1. Ti$_2$HfMoSi$_4$ (Pmm2, no. 25): PBE electronic density of states near the Fermi level (within about 0.2 eV) 0.631 states/eV per atom
2. CoFe (Cmmm): WC electronic density of states near the Fermi level (within about 0.2 eV) 0.892 states/eV per atom, mean Fermi speed 3.626 10⁵ m/s, spin polarization near E$_F$ -60.05 %, highest spin moment of any atom 2.570 μB [observed: CoFe (ordered CsCl type, Pm-3m): ordered moment 3.05 μB (for Fe, approximate)]